Computed values

Q: What does r2SCAN+D3 give for amorphous Ge₂₄Si₁₀Te₆₆ (remark: a learned potential made the glass)?
A: The ΔEf is 0.040 eV/atom.

Q: What does DFT-r2SCAN give for amorphous Si61La32Al7 oxide (remark: a learned potential made the glass)?
A: The ΔEf is -3.212 eV/atom.

Task: estimate the DFT-r2SCAN result for amorphous Si59Al21Ta20 oxide (remark: a learned potential made the glass).
Answer: ΔEf -2.943 eV/atom

Q: What does DFT-r2SCAN give for amorphous Si₀.₃₇Al₀.₂₉Sr₀.₂₇Ti₀.₀₇O₀.₈₉₄N₀.₄₆₁ (remark: a learned potential made the glass)?
A: The ΔEf is -2.452 eV/atom.

Q: What does DFT-r2SCAN give for amorphous Si51La49 oxynitride with 9% N (remark: a learned potential made the glass)?
A: The ΔEf is -3.178 eV/atom.

Task: estimate the DFT-r2SCAN result for amorphous Si₀.₈₆Y₀.₁₄O₁.₆₈₁N₀.₁₆₆ (remark: a learned potential made the glass).
Answer: ΔEf -2.808 eV/atom

Q: What does DFT-r2SCAN give for amorphous 66SiO₂-27.7SrO-6.4Al₂O₃ (mol%) (remark: a learned potential made the glass)?
A: The ΔEf is -3.073 eV/atom.

Task: estimate the r2SCAN+D3 result for amorphous As₄₉Ge₅Se₃₆.₈S₉.₂ (remark: a learned potential made the glass).
Answer: ΔEf -0.024 eV/atom

Q: What does DFT-r2SCAN give for amorphous Si60Al32Y8 oxynitride with 10% N (remark: a learned potential made the glass)?
A: The ΔEf is -2.826 eV/atom.

Task: estimate the DFT-r2SCAN result for amorphous 81SiO₂-19Ta₂O₅ (mol%) (remark: a learned potential made the glass).
Answer: ΔEf -2.923 eV/atom

Q: What does DFT-r2SCAN give for amorphous Al58Si42 oxynitride with 27% N (remark: a learned potential made the glass)?
A: The ΔEf is -2.460 eV/atom.

Q: What does r2SCAN+D3 give for amorphous As₄₅Ge₁₄S₂₃.₄Te₁₇.₆ (remark: a learned potential made the glass)?
A: The ΔEf is 0.004 eV/atom.

Task: estimate the DFT-r2SCAN result for amorphous Si₀.₉₁Sc₀.₀₉O₁.₁₄₆N₀.₅₃₉ (remark: a learned potential made the glass).
Answer: ΔEf -2.282 eV/atom

Task: estimate the r2SCAN+D3 result for amorphous As₄₁Ge₁₀Se₄₉ (remark: a learned potential made the glass).
Answer: ΔEf -0.047 eV/atom

Task: estimate the DFT-r2SCAN result for amorphous 63SiO₂-25.3Y₂O₃-7.5Al₂O₃-4.1La₂O₃ (mol%) (remark: a learned potential made the glass).
Answer: ΔEf -3.328 eV/atom

Q: What does DFT-r2SCAN give for amorphous 79.5SiO₂-13.9Y₂O₃-6.6La₂O₃ (mol%) (remark: a learned potential made the glass)?
A: The ΔEf is -3.205 eV/atom.